a-SiC:H (42 at.% H, Si<sub>40</sub>C<sub>44</sub>H<sub>60</sub>), reaction Si-C + CH3OH → Si-OCH3 + H-C of one molecule with one Si-C bond, at one 1.88 Å bond picked as typical, with the attacked Si bonded to 3 C and 1 Si, and the leaving C to 2 H and 2 Si at angles of 101°, 113° and 116° to the bond
functional: transition-state theory on r²SCAN+rVV10
remark: not checked against measurements; the glass is a bond-switching model; no tunnelling or back reaction
decadic logarithm of the kinetic prefactor in s⁻¹ with the zero-point vibrational term at 25 °C: 13.9
intrinsic rate constant at 400 °C with the molecule in place at the bond (log10 of the value in s⁻¹): -9.2
reaction rate per bond at 400 °C in equilibrium with a gas reservoir at 1 bar (log10 of the value in s⁻¹): -18.2
decadic logarithm of the kinetic prefactor in s⁻¹ with the zero-point vibrational term at 400 °C: 12.8
intrinsic rate constant at 900 °C with the molecule in place at the bond (log10 of the value in s⁻¹): -0.2
reaction rate per bond at 900 °C in equilibrium with a gas reservoir at 1 bar (log10 of the value in s⁻¹): -8.8

borosilicate glass with four B to 15 Si (modelled as Si30B8O72), reaction B-O + HCl → B-Cl + H-O of one molecule with one B-O bond, at one 1.37 Å bond picked for a low product, with the attacked B bonded to 3 O, and the leaving O to 2 B at an angle of 130° to the bond
functional: transition-state theory on r²SCAN+rVV10
remark: not checked against measurements; the glass is a bond-switching model; no tunnelling or back reaction
decadic logarithm of the kinetic prefactor in s⁻¹ with the zero-point vibrational term at 25 °C: 12.3
intrinsic rate constant at 400 °C with the molecule in place at the bond (log10 of the value in s⁻¹): 4.3
reaction rate per bond at 400 °C in equilibrium with a gas reservoir at 1 bar (log10 of the value in s⁻¹): 1.4
decadic logarithm of the kinetic prefactor in s⁻¹ with the zero-point vibrational term at 400 °C: 11.7
intrinsic rate constant at 900 °C with the molecule in place at the bond (log10 of the value in s⁻¹): 7.3
reaction rate per bond at 900 °C in equilibrium with a gas reservoir at 1 bar (log10 of the value in s⁻¹): 3.4

GeS<sub>2</sub> with an amorphous structure, reaction Ge-S + H2S → Ge-SH + H-S of one molecule with one Ge-S bond, one bond chosen as representative, 2.26 Å long, coordination 4 S at the attacked Ge and 2 Ge at the leaving S, angle at that S 82°
functional: transition-state theory on r²SCAN+rVV10
remark: not checked against measurements; a learned potential made the glass; no tunnelling or back reaction
decadic logarithm of the kinetic prefactor in s⁻¹ with the zero-point vibrational term at 900 °C: 12.7

HfSiO<sub>4</sub> with an amorphous structure, reaction Si-O + CH3OH → Si-OCH3 + H-O of one molecule with one Si-O bond, at one typical 1.66 Å bond of the attacked SiO4 unit, leaving O shared by 1 Si and 2 Hf, its other bonds at 100° and 101° to this one
functional: transition-state theory on r²SCAN+rVV10
remark: not checked against measurements; a learned potential made the glass; other bonds change too; the highest of 2 saddles; includes the molecule's move from another atom, where it may react more easily; a higher saddle may lie on the way; no tunnelling or back reaction
decadic logarithm of the kinetic prefactor in s⁻¹ with the zero-point vibrational term at 25 °C: 14.5
decadic logarithm of the kinetic prefactor in s⁻¹ with the zero-point vibrational term at 400 °C: 13.6
decadic logarithm of the kinetic prefactor in s⁻¹ with the zero-point vibrational term at 900 °C: 13.3

phosphosilicate glass with one P to eight Si (modelled as Si32P4O74), reaction P=O + HCl → P(Cl)-OH of one molecule with one P=O bond, at one 1.45 Å bond picked as typical, with the attacked P bonded to O at 1.45, O at 1.57, O at 1.57 and O at 1.58 Å, and the double bond's O to 1 P
functional: transition-state theory on r²SCAN+rVV10
remark: not checked against measurements; the glass is a bond-switching model; no tunnelling or back reaction
decadic logarithm of the kinetic prefactor in s⁻¹ with the zero-point vibrational term at 25 °C: 11.7
intrinsic rate constant at 400 °C with the molecule in place at the bond (log10 of the value in s⁻¹): 2.7
reaction rate per bond at 400 °C in equilibrium with a gas reservoir at 1 bar (log10 of the value in s⁻¹): -3.1
decadic logarithm of the kinetic prefactor in s⁻¹ with the zero-point vibrational term at 400 °C: 12.4
intrinsic rate constant at 900 °C with the molecule in place at the bond (log10 of the value in s⁻¹): 7.1
reaction rate per bond at 900 °C in equilibrium with a gas reservoir at 1 bar (log10 of the value in s⁻¹): 0.7

amorphous LaAlO3, reaction Al-O + NH3 → Al-NH2 + H-O of one molecule with one Al-O bond, at one 1.81 Å bond picked as typical, with the attacked Al bonded to 4 O, and the leaving O to 2 Al and 2 La at angles of 94°, 97° and 158° to the bond
functional: transition-state theory on r²SCAN+rVV10
remark: not checked against measurements; a learned potential made the glass; other bonds change too; includes the molecule's move from another atom, where it may react more easily; rough, as the saddle's unstable mode wasn't resolved; the attacked bond doesn't fully break; no tunnelling or back reaction
decadic logarithm of the kinetic prefactor in s⁻¹ with the zero-point vibrational term at 25 °C: 13.5
decadic logarithm of the kinetic prefactor in s⁻¹ with the zero-point vibrational term at 400 °C: 13.3
decadic logarithm of the kinetic prefactor in s⁻¹ with the zero-point vibrational term at 900 °C: 13.2

TeO<sub>2</sub> with an amorphous structure, reaction Te-O + HF → Te-F + H-O of one molecule with one Te-O bond, single reaction site picked for a low TS: breaking bond 1.89 Å, first shell of attacked Te 4 O, first shell of leaving O 2 Te, angle at leaving atom 107°
functional: transition-state theory on r²SCAN+rVV10
remark: not checked against measurements; a learned potential made the glass; the highest of 3 saddles; rough, as the saddle's unstable mode wasn't resolved; no tunnelling or back reaction
decadic logarithm of the kinetic prefactor in s⁻¹ with the zero-point vibrational term at 900 °C: 12.8

GeO<sub>2</sub> with an amorphous structure, reaction Ge-O + CH3OH → Ge-OCH3 + H-O of one molecule with one Ge-O bond, single reaction site picked for a low TS: breaking bond 1.75 Å, first shell of attacked Ge 4 O, first shell of leaving O 2 Ge, angle at leaving atom 113°
functional: transition-state theory on r²SCAN+rVV10
remark: not checked against measurements; a learned potential made the glass; the attacked bond doesn't fully break; no tunnelling or back reaction
decadic logarithm of the kinetic prefactor in s⁻¹ with the zero-point vibrational term at 900 °C: 13.5

GeSe<sub>2</sub> with an amorphous structure, reaction Ge-Se + HF → Ge-F + H-Se of one molecule with one Ge-Se bond, single reaction site picked for a low TS: breaking bond 2.56 Å, first shell of attacked Ge 2 Se, first shell of leaving Se 2 Ge, angle at leaving atom 111°
functional: transition-state theory on r²SCAN+rVV10
remark: not checked against measurements; a learned potential made the glass; other bonds change too; no tunnelling or back reaction
decadic logarithm of the kinetic prefactor in s⁻¹ with the zero-point vibrational term at 25 °C: 12.6
intrinsic rate constant at 400 °C with the molecule in place at the bond (log10 of the value in s⁻¹): 8.8
reaction rate per bond at 400 °C in equilibrium with a gas reservoir at 1 bar (log10 of the value in s⁻¹): 2.8
decadic logarithm of the kinetic prefactor in s⁻¹ with the zero-point vibrational term at 400 °C: 12.5
intrinsic rate constant at 900 °C with the molecule in place at the bond (log10 of the value in s⁻¹): 10.3
reaction rate per bond at 900 °C in equilibrium with a gas reservoir at 1 bar (log10 of the value in s⁻¹): 4.1